{"compound": "dissociation of adsorbed O3 into adsorbed O2 and O on O-precovered Ru(10-15) (8.9 O atoms per nm²)", "system": "surface cell area 1.35 nm²", "method": "harmonic transition-state theory on optB88-vdW//rev-vdW-DF2", "remark": "the same calculation in rev-vdW-DF2 missed its lab check on clean surfaces' barriers; the layer rearranges into a higher form than its reference, and a lower one may exist; the search may have missed a lower arrangement of the layer; the barrier may be far too high, as the top wasn't joined to the reactant; no saddle, as the path falls straight to the products", "log10 of the reverse reaction rate per site in s⁻¹ at unit coverages and 300 °C": -9.7}
{"compound": "amorphous In-Ga oxide (In:Ga = 1:1)", "system": "O atom (bonded to 2 In and 1 Ga; 3.79 Å from the defect) at an O vacancy with one H 2.1 Å away (charge -1; as H on metal; the missing O was bonded to 1 In and 2 Ga; the metals nearest to the vacant site are Ga at 1.4 Å, In at 1.7 Å, Ga at 2.5 Å, Ga at 3.4 Å and Ga at 3.4 Å)", "method": "HSE06 on r2SCAN geometries", "remark": "such values missed their lab check; a learned potential made the glass; the structure isn't a minimum in HSE06; metals trap two of the electrons, and in HSE06 such forms are almost never as stable as charge +1", "¹⁷O NMR quadrupolar coupling parameter C_Q [MHz]": 5.13}
{"compound": "α-cristobalite SiO2(101) with 4.9 single silanols per nm²", "system": "C atom (in C12H14O3Y; bonded to 3 C and Y; C-C 1.41 to 1.49 Å, C-Y 2.71 Å) of the adsorbed product of the step O-Y(MeCp)2* + O3 → O-Y(MeCp)(MeCpO3)* (earlier: Y(MeCp)3 binds at O-H and loses MeCp as MeCpH), coverage 0.61 per nm²", "method": "HSE06 ΔSCF on r2SCAN+rVV10 geometries", "remark": "not checked against measurements; the product may have lower forms", "core-level C 1s binding-energy shift (relative to C bonded to 3 C and Y in gaseous Y(MeCp)3) [eV]": 0.81}
{"compound": "SiH2I2* dissociation to SiHI2* + H* on the (10-12) face of Si-terminated NbSi2 carrying 7.8 CH3O per nm²", "system": "surface cell area 1.53 nm²", "method": "optB88-vdW//rev-vdW-DF2", "remark": "the same calculation in rev-vdW-DF2 missed its lab check on clean surfaces' barriers; the surface itself rearranges; includes a transfer of charge that depends on the cell, and is probably overstated; the barrier may be too high, as the path starts above the reactants' lowest state; the layer rearranges into a higher form than its reference, and a lower one may exist; the barrier may be too low, as DFT didn't follow the whole path", "E_a of the reverse step, with the products adsorbed apart as the reference [eV]": 1.11}
{"compound": "a-Si3N4 with 4.3 F/nm² and 4.3 NH/nm²", "system": "O atom (in C2H3O2; bonded to C; accepting an H bond from N) of reacted acetic acid (split into C2H3O2 (on Si) and H (on N)), θ = 0.86 nm⁻²", "method": "r2SCAN ΔSCF on r2SCAN+rVV10 geometries", "remark": "its lab check passed, but had no case like this; one small patch, and a learned potential made the glass; the surface is metastable, as it has a lower form; other products may be lower", "BE(O 1s) relative to E_vac of the surface prior to adsorption (single-line experimental calibration) [eV]": 537.07}
{"compound": "second transition state in the aqueous oxidation of the Ge-Ge bond of GeH(OH)2-GeH3 (a cluster model of germanium) by H2O2 with F⁻", "system": "3 further explicit waters, etchant at 1 mol/L, its parts already together, multistep oxidation; at this point: Ge-O forms, Ge-Ge breaks, O-O breaks and H transfer", "method": "ωB97M-V/SMD//B3LYP-D4", "Wiberg bond order between the central Ge and the leaving Ge": 0.63, "IAO-derived charge of the germanium center [e]": 1.18, "net atomic charge of the leaving Ge from IAO population analysis [e]": 0.21}
{"compound": "amorphous Ga-Zn mixed oxide with a molar Ga-to-Zn ratio of 5:1", "system": "Ga atom (with a share of the trapped electrons; neighbours O at 1.89, 1.94 and 2.00 Å; nearest metal Ga at 2.41 Å; 2.54 Å from the defect) at interstitial H (charge -1; as a hydroxyl; nearest metals Zn at 2.5 Å, Ga at 2.5 Å, Ga at 2.6 Å, Ga at 2.6 Å and Ga at 2.8 Å)", "method": "LAK ΔSCF on r2SCAN geometries", "remark": "not checked against measurements; a learned potential made the glass; metals trap two of the electrons; without the cell's charged background, about 0.2 eV higher per unit of positive charge", "E_B(Ga 2p) − ⟨E_B(Ga 2p, defect-free film)⟩ [eV]": -0.01}
{"compound": "sublimation 1/2 Ga2(C9H14N2)2(Me)2(s) → GaC10H17N2(g) (C9H14N2 has SMILES CC(C)(C)[N-]Cc1ccc[n-]1)", "system": "hypothetical molecular crystal, C2/c, primitive cell containing 4 f.u., structure prototype: the Al analog", "method": "r2SCAN-D4//rev-vdW-DF2", "remark": "the same calculation in rev-vdW-DF2 missed its lab check on differences between like compounds", "electronic sublimation energy (no vibrational corrections) [kJ mol⁻¹]": 169.9, "ΔH_sub(298 K) estimated as ΔE_static − 2RT [kJ mol⁻¹]": 164.9}
{"compound": "an antiparallel bilayer of CdCl2 sliding from AbC AcB to AbC BaC stacking", "system": "sites lettered from the bottom, anions in capitals", "method": "r2SCAN+rVV10", "remark": "this method missed its lab check", "width of a shear domain wall in the Frenkel–Kontorova model [nm]": 2.78}
{"compound": "WSi2", "space_group": "I4/mmm, No. 139", "system": "free-standing (110) nanofilm (thickness 4.09 nm), 18 atomic layers thick, [1-1-1] transport at 300 K, states projected onto atom-centered spheres", "method": "DFT-r2SCAN", "ballistic conductance projected onto layer 13 from the top (W + Si), normalized to the total [%]": 3.0, "ballistic conductance projected onto layer 14 from the top (W + Si), normalized to the total [%]": 3.1, "ballistic conductance projected onto layer 15 from the top (W + Si), normalized to the total [%]": 3.8, "ballistic conductance projected onto layer 16 from the top (W + Si), normalized to the total [%]": 4.5, "ballistic conductance projected onto layer 17 from the top (W + Si), normalized to the total [%]": 5.6, "ballistic conductance projected onto layer 18 from the top (W + Si), normalized to the total [%]": 19.8}
{"compound": "m-HfO2", "system": "Nb_Hf–O_i pair, charge 0, spin 1/2, about C1 symmetry, nucleus: O with 3 Hf at 2.04 to 2.16 Å, 2.55 Å from the atom with the most spin", "method": "r2SCAN on HSE06 geometries", "remark": "this charge is never the stable one; in a test radical the isotropic part was over 25% off the all-electron value", "Fermi contact hyperfine coupling a_iso of ¹⁷O [MHz]": -9.27, "axial component of the ¹⁷O hyperfine tensor, (A∥ − A_iso)/2 [MHz]": -6.20}
{"compound": "silicon cluster Si(SiH3)F2-H: Si-H cleavage by aqueous HF2⁻ with NH4⁺", "system": "associative reaction path, 1 M etchant as a preformed complex, 3 added explicit waters", "method": "LC-ωPBE-D3(BJ)/SMD//B3LYP-D4", "remark": "this method missed its lab check", "overall free-energy barrier ΔG‡ (25 °C, largest climb from the reactants or any earlier minimum) [kJ mol⁻¹]": 45.4, "log₁₀(k_TST/s⁻¹) per bond (25 °C, [preassociated etchant] = 1 M)": 4.8}
{"compound": "loss of one I atom from adsorbed AlClI2 to the surface, forming AlClI* and I*, on Al-terminated NiAl(100)", "method": "harmonic transition-state theory on RPBE//rev-vdW-DF2", "remark": "no saddle, as the path falls straight to the products", "log10 k_fwd (s⁻¹) at 200 °C": 12.7, "log10 k_fwd (s⁻¹) at 300 °C": 12.7, "log10 k_fwd (s⁻¹) at 400 °C": 12.6, "log10 of the reverse reaction rate per site in s⁻¹ at unit coverages and 300 °C": 10.2, "log₁₀ of the surface reaction probability per collision from the gas phase at 300 °C": 0.0}
{"compound": "rs-ZnO with 4.17% Sn and 4.17% charge-compensating vacancies on the cation sites", "system": "zero pressure, one Zn44Sn2O48 SQS", "method": "HSE06 on r2SCAN+rVV10 geometries", "remark": "this method missed its lab check", "calculated electronic band gap (counting any defect levels) [eV]": 2.73}
{"compound": "cubic Sc2O3", "space_group": "Ia-3", "system": "interstitial Pt, in the lowest form on its migration path", "method": "DFT-r2SCAN", "remark": "a rival form or path lies close; not checked against measurements", "V_rel (q = +2, E_F = VBM) [Å³]": 14.7, "Ω_rel for q = +2 with E_F at the conduction-band minimum [Å³]": 17.3}
{"compound": "a-Si:H with C_H = 10 at.% (simulation cell: H12Si108)", "system": "one Kr atom, at one cell's bottleneck, in a ring of 8 Si atoms, centred 2.17 Å from the nearest atom of the undisturbed glass, closest contact Kr to Si 2.82 Å", "method": "rev-vdW-DF2 on r2SCAN+rVV10 geometries", "remark": "not checked against measurements; a learned potential made the glass; bonds of the glass change; a lower path may be missing", "permeation barrier (highest point on the lowest-barrier path through the glass, relative to the free gas) [eV]": 5.13, "migration barrier from the lowest-energy site to the highest saddle point on the most favorable path through the glass [eV]": 5.26}
{"compound": "a single Zn adatom on Pd(111)", "method": "DFT-PBEsol", "remark": "the same calculation in r2SCAN+rVV10 missed its lab check on metal adatoms", "atomic adsorption energy with respect to the isolated atom (negative means binding) [eV]": -2.216}
{"compound": "2H-WSe2", "space_group": "P63/mmc", "system": "N on Se's site next to Re on W's site, 2H polytype, at the measured lattice, charge 0, Cs symmetry, local vibrational mode: the 4th highest of 4, mostly of atoms other than the defect's N, in a phonon gap", "method": "DFT-r2SCAN", "kinetic energy fraction of the mode localized on the larger contributor of the 2 W neighbors at 2.01 Å from the defect N": 0.23, "fraction of the mode's kinetic energy on a W atom 2.01 Å from the defect's N atom (smaller fraction of 2 such atoms)": 0.20, "mode KE fraction on one Re (2.04 Å from defect N)": 0.18, "mode KE fraction on one nearby Se": 0.06}
{"compound": "amorphous InGaZnO4", "system": "O atom (bonded to 1 In, 2 Ga and 1 Zn; 3.14 Å from the defect) at an O vacancy with one H 2.3 Å away (charge +1; as H on metal; the missing O was bonded to 1 In, 1 Ga and 2 Zn; the metals nearest to the vacant site are Ga at 2.0 Å, Zn at 2.2 Å, Zn at 2.4 Å, In at 3.0 Å and Ga at 3.1 Å)", "method": "DFT-r2SCAN", "remark": "such values missed their lab check; a learned potential made the glass; the sign means little, as η is near 1", "¹⁷O NMR quadrupolar coupling parameter C_Q [MHz]": -2.00, "electric field gradient asymmetry parameter": 0.97}
{"compound": "adsorbed H2 on CoAl(110) (mixed Al/Co termination, Cl precoverage 7.7 nm⁻²)", "system": "surface cell area 0.91 nm²", "method": "r2SCAN+rVV10//rev-vdW-DF2", "remark": "the same calculation in rev-vdW-DF2 missed its lab check on clean surfaces; it may split as it lands; the slab's lower magnetic state isn't used", "ΔE_ads (negative for stable adsorption) [eV]": -0.06}
{"compound": "diamond-cubic Ge", "system": "P_Ge–Sn_Ge pair, at the measured lattice, charge +1, atom: P with 3 Ge at 2.41 Å and 1 Sn at 2.56 Å, part of the defect", "method": "HSE06 ΔSCF on r2SCAN geometries", "remark": "such values missed their lab check, which had only other elements; one k-point can split like atoms by about 0.3 eV", "P 2p core-level shift with respect to P_Ge in the +1 charge state [eV]": -0.15}
{"compound": "the reaction Al(N(CH3)2)2Br* → Al(N(CH3)2)Br* + N(CH3)2* on Al-terminated D023-ZrAl3(110)", "method": "optB88-vdW//rev-vdW-DF2", "remark": "this method puts whole depositions too far uphill", "reaction energy relative to isolated adsorbed species, without coadsorbate interactions [eV]": -0.29}
{"compound": "LiF(100)", "system": "reaction Li* + THF(g) → Li(THF)* at a top Li atom (originally bonded to 5 F), 1.18 nm² cell", "method": "r2SCAN+rVV10", "remark": "not checked against measurements", "reaction energy of the ligand uptake step [eV]": -0.55}
{"compound": "TiSi", "space_group": "Pnma, No. 62", "system": "randomly distributed Si vacancies, defect concentration 12% on the Si sublattice, 6.2 per 100 sites overall, FM starting configuration", "method": "LDA on PBEsol geometries", "remark": "relaxed without spin", "density of states at the Fermi level [states/(eV atom)]": 0.73}
{"compound": "InP", "space_group": "F-43m, No. 216", "system": "In-core undissociated 60° dislocation with O on the P site,, Burgers vector 1/2⟨110⟩, line along ⟨110⟩, glide plane (111), core structure: glide set, with a 5/7 ring and a single period, one defect per 16.7 Å of line", "method": "DFT-r2SCAN", "remark": "this method missed its lab check in Si", "defect–dislocation interaction energy at defect charge q = 0, with attraction counted as positive [eV]": 1.10}
{"compound": "amorphous In-Ga mixed oxide with a molar In-to-Ga ratio of 3:1", "system": "In atom (neighbours O at 2.11, 2.16, 2.16, 2.20, 2.20 and 2.24 Å; nearest metal In at 3.17 Å; 2.71 Å from the defect) at interstitial H (charge +1; as a hydroxyl; nearest metals In at 2.5 Å, In at 2.7 Å, In at 2.9 Å, In at 3.0 Å and In at 3.1 Å)", "method": "LAK on r2SCAN geometries", "remark": "such values missed their lab check, which had only other elements; a learned potential made the glass", "¹¹⁵In nuclear quadrupole coupling constant (C_Q) [MHz]": -147, "electric field gradient asymmetry parameter": 0.59}
{"compound": "SiH2I2* on iPr-DAD-precovered Si-terminated CoSi2(111) (0.7 iPr-DAD per nm²)", "system": "1.49 nm² cell, iPr-dad: 1,4-diisopropyl-1,4-diazabutadiene", "method": "rev-vdW-DF2", "I–Si bond length in the adsorbate [Å]": 2.46, "Si–H bond length in the adsorbate [Å]": 1.49}
{"compound": "transition state of the gas-phase oxidative addition IrCp + CH3OH → IrH(CH3O)Cp", "system": "reaction path with spin multiplicity 1", "method": "ωB97X-D3(BJ)", "r_O–H (breaking bond) [Å]": 1.18, "Mayer bond order for the O-H bond being cleaved": 0.48, "r(Ir–O) for the bond being formed [Å]": 2.06, "MBO(Ir···O) for the bond being formed": 0.46, "r(Ir–H) for the bond being formed [Å]": 1.74, "MBO(Ir···H) for the bond being formed": 0.53}
{"compound": "single C atom interacting with a perfect free-standing monolayer of 1H-WSe2", "method": "RPBE-D3(0) on r2SCAN+rVV10 geometries", "remark": "barely checked against measurements; a lower state that displaces an atom of the sheet isn't counted", "binding energy at the most stable site (relative to the free atom, positive if bound) [eV]": 3.87}
{"compound": "gaseous SbMe2(NEtMe)", "system": "name: (ethylmethylamido)dimethylantimony", "method": "ωB97M-V//ωB97X-D3(BJ)", "energy change of the cation on relaxation from the neutral geometry [eV]": -0.57}
{"compound": "In-doped MgZnO2 (Pmc2₁), 6.25% In_Zn, 1.3×10²¹ cm⁻³", "system": "ordered alloy, neutral dopants in a periodic supercell, undoped r2SCAN lattice parameters, without SOC", "method": "HSE06 on r2SCAN geometries", "remark": "this method missed its lab check", "rigid-band optical effective mass of the undoped host along the a axis at the same electron density [m_0]": 0.480, "m_opt,b of the pristine host under rigid-band electron doping to the same carrier concentration [m_0]": 0.496, "cc component of the optical mass tensor for undoped host bands rigidly filled to the same electron density [m_0]": 0.488}
{"compound": "unsaturated bond on a Si atom bonded to three O atoms, close to the interface of SiO2 on Si0.5Ge0.5(001) strained to match Si", "system": "3.6 Å into the amorphous SiO2 from interface 2, total charge 0, reaction: Si-H + HF → Si-F + H2", "method": "RPBE", "remark": "one path at one site in one model; the reactants have a lower arrangement; not checked against measurements", "energy of the reaction's starting structure, taking the isolated uncharged passivated site plus HF in vacuum as zero [eV]": 0.56}